First-principles data

| crystal | symmetry | method | D(E) averaged from about 0.2 eV below to about 0.2 eV above E<sub>F</sub> [states/eV per atom] | G<sub>VRH</sub> [GPa] | aggregate Young's modulus Y (VRH) [GPa] | Voigt-Reuss-Hill Poisson ratio ν<sub>VRH</sub> | polycrystalline longitudinal elastic wave velocity v<sub>l</sub> [km/s] | polycrystalline shear wave velocity [km/s] |
|---|---|---|---|---|---|---|---|---|
| PtSbTe | Pmn21 | HSE | 0.433 | 30.12 | 82.47 | 0.369 | 3.814 | 1.738 |